DFT-LDA gives Rh3P3ICl5 [P31m, #157] an electron band mass of 0.41 m0.
TASK predicts that ZnPb5S3Se3 [R3, #146] has an electron band mass of 0.61 m0.
HSE gives Sn4PbSeTe4 [I4mm, #107] an electron band mass of 0.23 m0.
GGA-PBEsol predicts that AlGaInYAs4 [Pm, #6] has an electron band mass of 0.09 m0.
optB86b-vdW gives AgZn2AlS4 [I-42m] an electron band mass of 0.19 m0.
HSE gives AlLaPAs [R3m, #160] an electron band mass of 0.89 m0.
WC predicts that ScYGeO5 [C2/c, #15] has an electron band mass of 0.45 m0.
HSE predicts that CdInAlTe4 [I-4] has an electron band mass of 0.17 m0.
TASK gives TlAgSe2O8 [C2/m, #12] an electron band mass of 0.53 m0.
r2SCAN+D3(BJ)-ATM gives MgNaKSiS4 [I222, #23] (remark: doubtful) an electron band mass of 0.57 m0.
GGA-PBEsol gives NbRb2SeI2Br3 [Fmm2, #42] (remark: doubtful) an electron band mass of 1.00 m0.
GGA-PBEsol gives ZnCa2O2Br2 [C2/m, #12] an electron band mass of 0.35 m0.
PBEsol+D3(BJ) predicts that CsZnAs [P-6m2] has an electron band mass of 0.07 m0.
r2SCAN+D3(BJ) predicts that Ca2ICl3 [Cm, #8] (remark: doubtful) has an electron band mass of 1.28 m0.
GGA-PBEsol gives Cd3WN4 (cadmium tungsten nitride) [I-42m, #121] an electron band mass of 0.69 m0.
r2SCAN+rVV10 gives FeBaSO6 [P312, #149] (remark: doubtful) an electron band mass of 3.24 m0.